DFT results

1. Mo (Im-3m), B-C pair (interstitial B and interstitial C), 108-site supercell, 2.87 Å apart, sharing 2 host neighbours, B beside 6 Mo, C beside 6 Mo: RPBE on rescaled r2SCAN geometries (remark: not checked against measurements; the interaction reaches far, so further shells and periodic images may matter) binding energy (positive for attraction) 0.370 eV
2. Ru (P63/mmc), F-H pair (F off-centre on a vacant Ru site and interstitial H), 96-site supercell, 2.04 Å apart, sharing no host neighbours, F beside 4 Ru, H beside 3 Ru: r²SCAN (remark: not checked against measurements; may include binding to the vacancy beside F; the interaction reaches far, so further shells and periodic images may matter) binding energy (positive for attraction) 0.295 eV